Simulation summary

* a-In-Ga-O (cation ratio In:Ga = 1:5), O atom (bonded to 2 Ga; 1.76 Å from the defect) at interstitial H (charge +1; as a hydroxyl; nearest metals Ga at 2.5 Å, Ga at 2.6 Å, In at 2.7 Å, Ga at 3.2 Å and Ga at 3.4 Å): LAK on r2SCAN geometries (remark: such values missed their lab check; a learned potential made the glass; includes a lasting rearrangement of the glass) nuclear quadrupole coupling constant C_Q of ¹⁷O 4.48 MHz
* ordered Hf0.5Zr0.5O2 (space group Pc, No. 7), complex formed by a C-for-O substitution and a Sr-for-Hf substitution, polar orthorhombic phase, Hf and Zr in alternate (001) planes, charge +1, spin 1/2, on the O site with 2 Hf and 2 Zr at a mean 2.19 Å, about C1 symmetry: r2SCAN on HSE06 geometries (remark: this charge is never the stable one) total spin-up minus spin-down population of the C atoms 0.56 electrons, total spin-up minus spin-down population of the Hf atoms 0.06 electrons, total spin-up minus spin-down population of the O atoms 0.27 electrons, total spin-up minus spin-down population of the Sr atoms 0.00 electrons, total spin-up minus spin-down population of the Zr atoms 0.11 electrons
* excess oxygen atom in a-Ti35Si22N43, in one cell, at the highest saddle of the easiest endless path, with nearby atoms Si 1.84, Si 1.85, Ti 2.09 Å away, without zero-point energy: r2SCAN meta-GGA (remark: not checked against measurements; a most stable site has a host atom moved to another place, and a lower one may have been missed; for H in metallic glasses such barriers are mostly above the measured ones; a learned potential made the glass) diffusion energy barrier 2.70 eV
* otherwise H-covered 3C-SiC(001)-2×1, reaction SiCl2(g) + CH3* → CH2(SiHCl2)* (insertion in a surface bond) at a surface Si atom, a neighbouring Si bears H, 1.52 nm² cell: HSE06-D3(BJ)//r2SCAN+rVV10 (remark: not checked against measurements) E_ads of the unreacted molecule (negative = bound) -0.65 eV, E_rxn (product vs. separated reactants) -2.00 eV
* initially clean Mo(110) surface with Cl at a coverage of 4.8 × 10¹⁴ cm⁻², recoil ejection of Mo from the surface, kick along the outward normal to the Mo atom, which has 10 Mo-Mo and 2 Mo-Cl bonds to the surface and lies 1.82 Å below the highest atom, 0.84 nm² cell at 0 K: r2SCAN+rVV10 on r2SCAN geometries (remark: the same calculation in r2SCAN missed its lab check on differences between elements' cohesive energies) unrelaxed removal energy of neutral Mo (all atoms fixed) 7.35 eV
* monoclinic ZrO2 (space group P21/c), La on Zr's site next to La on Zr's site, charge -1, spin 1/2, about C1 symmetry, nucleus: O with 3 Zr at 2.05 to 2.18 Å, 2.84 Å from the atom with the most spin: DD-PBE0 on HSE06 geometries (remark: this charge is never the stable one) ¹⁷O A_iso -5.71 MHz, axial component of the ¹⁷O hyperfine tensor, (A∥ − A_iso)/2 -5.28 MHz, ¹⁷O quadrupolar coupling constant CQ 1.22 MHz, net spin within the atom's Voronoi cell 0.029 electrons
* cyclo[C(CH2CH3)(O)CHCHCHCH] adsorbed on Ir(100): RPBE//rev-vdW-DF2 (remark: the same calculation in rev-vdW-DF2 missed its lab check) formation energy E_f with respect to gaseous CH4, H2O and H2 7.80 eV
* NiSi(010) (clean surface, Pnma indexing, b = shortest axis), Nb atom (in Cl3Nb; bonded to 3 Cl, and to 4 Si and 4 Ni of the surface) of reacted NbCl5 (split into Cl3Nb (on Ni and Si), Cl (on Si) and Cl (on Ni and Si)), coverage 0.89 per nm²: PBEsol ΔSCF on r2SCAN+rVV10 geometries (remark: not checked against measurements; the thin slab distorts; the surface is metastable, as it has a lower form; other products may be lower; less sure for a transition metal in a compound) EB(Nb 3d5/2) + Φ(adsorbate-free surface) − EB(Nb 3d5/2 of Nb bonded to 5 Cl in gas-phase NbCl5) -5.97 eV
* nickel monoaluminide (space group Pm-3m, No. 221), I interstitial defect, I takes a site of Al and pushes that atom out, under 1 bar of I2, if no compound forms: r2SCAN meta-GGA (remark: not checked against measurements; the lowest interstitial has a host atom off its site, which may take a high barrier to reach; the small cell strains the interstitial, raising its energy) log₁₀ solubility of I (I/host atomic ratio) at 100 °C -138.8, log₁₀ solubility of I (I/host atomic ratio) at 400 °C -78.4, log₁₀ solubility of I (I/host atomic ratio) at 800 °C -50.2
* restructured form of amorphous Al2O3 with F, one impact of a neutral 35 eV Ar atom, incident along the normal, on a line that passes 1.32 Å from F 0.7 Å above the top and 1.45 Å from Al 0.5 Å below the top, slab at 0 K, depths below the host's highest atom, negative above it: r2SCAN molecular dynamics (remark: one trajectory, not a mean; a learned potential made the glass) kinetic energy carried by the projectile 32 fs into the trajectory 14.02 eV, kinetic energy carried by the projectile 34.8 fs into the trajectory 10.53 eV, kinetic energy carried by the projectile 58.1 fs into the trajectory 4.20 eV, kinetic energy carried by the projectile 90.7 fs into the trajectory 1.82 eV, kinetic energy carried by the projectile 131.7 fs into the trajectory 2.90 eV, kinetic energy carried by the projectile 165.2 fs into the trajectory 3.16 eV
* α-AlF3(01-12) at its sixfold site, reaction Al(CH3)2* + F* + CH4(g) → Al(CH3)3* + HF(g) at a top Al atom (originally bonded to 6 F), 1.92 nm² cell: rev-vdW-DF2//r2SCAN+rVV10 (remark: not checked against measurements) reaction energy ΔE for taking up the ligand 2.62 eV
* aqueous Ga(OH)2(H2O)-OGa(OH)2(H2O) + F⁻ reaction (Ga–O cleavage, Ga2O3 cluster model), 3 further explicit waters, etchant at 1 mol/L, a path on which the metal first binds the new group: ωB97M-V/SMD//B3LYP-D4 (remark: this method missed its lab check; the change with temperature is unreliable; the metal has fewer neighbors than in many solids, so may react far more easily than its film; the metal may hold too few waters; ωB97M-V's barriers on metals are below measured ones; forms with a further bridge, which can be much lower, were left out) maximum Gibbs energy rise from the reactants or any minimum to a later transition state at 80 °C 34.6 kJ mol⁻¹, log10 of the per-bond transition state theory rate in s⁻¹ at 80 °C in 1 M etchant 7.8
* orthorhombic strontium bismuth tantalate (space group Cmc21, No. 36), Na-for-Sr substitution, in the growth that favours it most, with chemical potentials relative to the elements of -2.58 eV for Na and -6.09 eV for Sr: r2SCAN with HSE06 band edges + a polaron self-interaction correction (remark: not checked against measurements) defect formation energy ΔHD,q (q = 0, EF = EV) 1.36 eV
* clean Si(100)-p(2×2) with buckled dimers, surface Si atom (bonded to 3 Si, and to C of the adsorbate; 0.3 Å below the adsorbate-free surface's top heavy atom; one of 2 alike) beside intact adsorbed phenol, coverage 0.85 per nm²: r2SCAN ΔSCF on r2SCAN+rVV10 geometries Si 2p3/2 BE (vs. E_vac of the adsorbate-free surface, one-point calibration to experiment) 104.24 eV, ΔBE(Si 2p3/2) vs. the substrate peak 0.00 eV, initial-state Si 2p3/2 chemical shift referenced to the substrate signal -0.13 eV, final-state contribution to the Si 2p3/2 core-level shift relative to the substrate peak 0.13 eV
* a-Ga-Zn-O (cation ratio Ga:Zn = 1:2), Zn atom (bonded to 4 O at 1.93 to 1.99 Å) (the higher in coupling of 2 such), defect-free, quenched sample 6: r2SCAN meta-GGA (remark: such values missed their lab check; a learned potential made the glass) zinc-67 quadrupolar coupling C_Q 11.0 MHz, η (EFG) 0.62
* trimolybdenum silicide (space group Pm-3n, No. 223), Hf solute, rich limits set by the pure elements or spontaneous vacancies, ignoring other compounds: RPBE on r2SCAN geometries (remark: the same calculation in r2SCAN missed its lab check) equilibrium activation energy for diffusion by the Mo vacancy mechanism, relative to its most stable site (Mo-rich limit) 4.89 eV, equilibrium activation energy Q for diffusion via Mo vacancies in the Si-rich limit, measured from its lowest-energy site 4.48 eV
* gallium nitride, Rh interstitial defect, charge +2, spin 1/2, about Cs symmetry, nucleus: Ga with 4 N at 1.94 Å, 4.19 Å from the atom with the most spin: r2SCAN on HSE06 geometries ⁶⁹Ga quadrupole coupling constant 11.4 MHz, net spin within the atom's Voronoi cell 0.027 electrons
* hexagonal molybdenum ditelluride, Ge-for-Mo substitution: DD-RSH-CAM (remark: a charge may not be stable) lower limit of the stable charge states -2 e
* amorphous oxide with a metal composition of In:Ga:Zn = 4:2:3, hydroxyl's O at interstitial H (charge +1): LAK with a full core hole on r2SCAN geometries (remark: such values missed their lab check; a learned potential made the glass; some sites aren't minima in HSE06; some sites include a lasting rearrangement of the glass) mean O K-edge absorption onset over 24 sites (cross-section threshold 0.25 Mb, 1 eV broadening, calibrated to the measured ZnO peak) 533.38 eV, lowest O K-edge XAS onset energy among 24 sites (at a cross section of 0.25 Mb, broadened by 1 eV, aligned to the experimental ZnO peak) 532.60 eV, max E_onset of the O K edge (24 sites, σ_abs = 0.25 Mb, broadening 1 eV, aligned to exp. ZnO peak) 533.95 eV, variability (1 SD) of the O K-edge absorption threshold across 24 sites 0.30 eV, average O K-edge NEXAFS onset energy (6 sites each bonded to 2 In and 1 Zn, 0.25 Mb cross-section criterion, 1 eV broadening, aligned using the experimental ZnO peak) 533.34 eV, 4-site average of the K-shell photoabsorption threshold Eth of O in 3-fold In coordination (0.25 Mb crossing, 1 eV smearing, calibrated to the experimental ZnO peak position) 533.32 eV
* a shorted capacitor of polar (Pca21) HfO2 (001) between Ti-ended TiN(111) electrodes, 8 cation planes thick, rock-salt TiN strained to fit the film, abrupt single-domain model, polarization counted from cubic fluorite, with 1/2 O removed for each outermost cation at its top interface, polarized away from the top interface: LDA on r2SCAN+rVV10 geometries (remark: not checked against measurements) n-type Schottky barrier shift at the top interface with respect to the stoichiometric case 0.06 eV
* magnesium oxide, complex formed by a N-for-O substitution and the Mg vacancy, charge +1, spin 1, about Cs symmetry, nucleus: O with 5 Mg at 1.98 to 2.07 Å, 2.54 Å from the atom with the most spin, mean of 2 alike: DD-PBE0 on HSE06 geometries ¹⁷O A_iso -9.09 MHz, axial component of the ¹⁷O hyperfine tensor, (A∥ − A_iso)/2 -4.38 MHz, ¹⁷O quadrupolar coupling constant CQ 1.23 MHz, net spin within the atom's Voronoi cell 0.047 electrons
* H3O⁺-mediated In–As bond hydrolysis in In(OH)2(H2O)–AsH2 (InAs cluster model) in aqueous solution, 6 further explicit waters, etchant at 1 mol/L, hydrolysis: LC-ωPBE-D3(BJ)/SMD//B3LYP-D4 (remark: this method missed its lab check; the change with temperature is unreliable; the metal has fewer neighbors than in many solids, so may react far more easily than its film; the metal may hold too few waters; ωB97M-V's barriers on metals are below measured ones) log10 of the per-bond transition state theory rate in s⁻¹ at 80 °C in 1 M etchant 1.8, log10 of the per-bond transition state theory rate in s⁻¹ at 160 °C in 1 M etchant 3.8
* fluorinated bixbyite In2O3(111) at a bridging F coverage of 3.4 nm⁻², etch step *InF + *O + HF(g) + HF(g) → *InF-F + *O-H + HF(g) (HF splitting its H-F bond over InF and O, with a second HF as the proton's relay), at a site with one In that starts bonded to O at 2.15, O at 2.16, O at 2.20, O at 2.25, O at 2.27 and F at 2.28 Å, 1.78 nm² cell: RPBE//r2SCAN+rVV10 (remark: not checked against measurements; a barrierless path may exist; a higher saddle may lie on the way; a lower path may exist; no saddle was found) Ea from the start of the path 0.43 eV
* La-Ta co-doped m-Hf0.5Zr0.5O2 (P21/c), 6.25 cat% La and 6.25 cat% Ta, clamped to the polar phase's (001) plane at +2% biaxial strain, in its own lowest orientation, one quasi-random Hf14Zr14La2Ta2O64 cell: r2SCAN+rVV10 average QTAIM atomic charge of La 2.15 e, average QTAIM atomic charge of Hf 2.72 e, average QTAIM atomic charge of Zr 2.68 e, average QTAIM atomic charge of Ta 3.03 e, average QTAIM atomic charge of O -1.34 e